Simulation summary

crystal	symmetry	theory	volume [Å³/atom]
CaZn3Al	I4mm	PET-MAD-S 1.6 (machine-learned potential)	18.9
InPS2Se2	C2	r2SCAN	26.9
Sc3AlO (scandium aluminum oxide)	Pmmm	HSE03	17.2
intermetallic Co3Rh2NiAl6	Immm	PBEsol	12.0
Zr4Se3S	C2	SevenNet-0+D3(BJ) (machine-learned potential)	19.2
BaSrTaNbO6	F-43m	mBEEF	13.5
Sr2Cd2P3	C2/m	PBEsol	23.7
SrCa4S5 (strontium calcium sulfide)	C2/m	HSE06	24.0